{"formula": "As2 Cr1", "sg": "Pnn2, #34", "case": "at 5 gigapascals", "xc": "PBEsol+DMFT", "largest lasting magnetic moment of any d shell in the paramagnetic regime [Bohr magnetons]": 2.473, "largest instantaneous d-shell magnetic moment [Bohr magnetons]": 2.881}
{"formula": "La1 Ni4 Si4 Y1", "sg": "Cmmm, #65", "xc": "PBEsol+DMFT", "largest lasting magnetic moment of any d shell in the paramagnetic regime [Bohr magnetons]": 0.077, "largest instantaneous d-shell magnetic moment [Bohr magnetons]": 0.989, "quasiparticle mass enhancement": 1.187}
{"formula": "Ni6AlTe2", "sg": "I4mm", "case": "-1.5% uniaxial strain along [001]", "xc": "PBEsol+DMFT", "largest lasting magnetic moment of any d shell in the paramagnetic regime [Bohr magnetons]": 0.142, "largest instantaneous d-shell magnetic moment [Bohr magnetons]": 1.001, "quasiparticle mass enhancement": 1.457}
{"formula": "FeCo4In5", "sg": "P4/mmm", "xc": "PBEsol+DMFT", "largest lasting magnetic moment of any d shell in the paramagnetic regime [Bohr magnetons]": 2.124, "largest instantaneous d-shell magnetic moment [Bohr magnetons]": 2.458}
{"formula": "Al3 Co1 Cu8 Ti4", "sg": "P4/mmm, #123", "xc": "PBEsol+DMFT", "largest lasting magnetic moment of any d shell in the paramagnetic regime [Bohr magnetons]": 0.924, "largest instantaneous d-shell magnetic moment [Bohr magnetons]": 1.702, "quasiparticle mass enhancement": 1.632}
{"formula": "Ni1 Pd3 Sb4 Zr4", "sg": "Fmm2, #42", "xc": "PBEsol+DMFT", "largest lasting magnetic moment of any d shell in the paramagnetic regime [Bohr magnetons]": 0.097, "largest instantaneous d-shell magnetic moment [Bohr magnetons]": 1.025, "quasiparticle mass enhancement": 1.046}
{"formula": "TiPtGa", "sg": "P63/mmc", "xc": "PBEsol+DMFT", "largest lasting magnetic moment of any d shell in the paramagnetic regime [Bohr magnetons]": 0.228, "largest instantaneous d-shell magnetic moment [Bohr magnetons]": 1.610, "quasiparticle mass enhancement": 1.217}
{"formula": "La2Ni3ZnSb4", "sg": "P-4m2", "case": "-1% uniaxial strain along [110]", "xc": "PBEsol+DMFT", "largest lasting magnetic moment of any d shell in the paramagnetic regime [Bohr magnetons]": 0.046, "largest instantaneous d-shell magnetic moment [Bohr magnetons]": 0.930, "quasiparticle mass enhancement": 1.129}
{"formula": "O3 Pd5 S5", "sg": "Cm, #8", "xc": "PBEsol+DMFT", "largest lasting magnetic moment of any d shell in the paramagnetic regime [Bohr magnetons]": 0.156, "largest instantaneous d-shell magnetic moment [Bohr magnetons]": 1.102, "quasiparticle mass enhancement": 1.109}
{"formula": "Cd2 Mn2 Se1 Te3", "sg": "P3m1, #156", "case": "lattice parameters set to Cd2Zn2SeTe3 values", "xc": "PBEsol+DMFT", "largest lasting magnetic moment of any d shell in the paramagnetic regime [Bohr magnetons]": 4.828, "largest instantaneous d-shell magnetic moment [Bohr magnetons]": 4.846}
{"formula": "MnCo2Al4", "sg": "R-3m", "xc": "PBEsol+DMFT", "largest lasting magnetic moment of any d shell in the paramagnetic regime [Bohr magnetons]": 2.670, "largest instantaneous d-shell magnetic moment [Bohr magnetons]": 2.987}
{"formula": "Ta5 Ti3", "sg": "P4/mmm, #123", "xc": "PBEsol+DMFT", "largest lasting magnetic moment of any d shell in the paramagnetic regime [Bohr magnetons]": 0.296, "largest instantaneous d-shell magnetic moment [Bohr magnetons]": 1.638, "quasiparticle mass enhancement": 1.109}
{"formula": "Ag2 Mn1 O6 W1", "sg": "R3, #146", "xc": "PBEsol+DMFT", "largest lasting magnetic moment of any d shell in the paramagnetic regime [Bohr magnetons]": 2.955, "largest instantaneous d-shell magnetic moment [Bohr magnetons]": 3.147}
{"formula": "NiPtF6", "sg": "P312", "xc": "PBEsol+DMFT", "largest lasting magnetic moment of any d shell in the paramagnetic regime [Bohr magnetons]": 1.908, "largest instantaneous d-shell magnetic moment [Bohr magnetons]": 1.934}
{"formula": "S4 Te2 V1 W2", "sg": "P3m1, #156", "xc": "PBEsol+DMFT", "largest lasting magnetic moment of any d shell in the paramagnetic regime [Bohr magnetons]": 0.792, "largest instantaneous d-shell magnetic moment [Bohr magnetons]": 2.041, "quasiparticle mass enhancement": 1.616}
{"formula": "Fe6 In1 Ta1", "sg": "P4/mmm, #123", "xc": "PBEsol+DMFT", "largest lasting magnetic moment of any d shell in the paramagnetic regime [Bohr magnetons]": 1.657, "largest instantaneous d-shell magnetic moment [Bohr magnetons]": 2.237}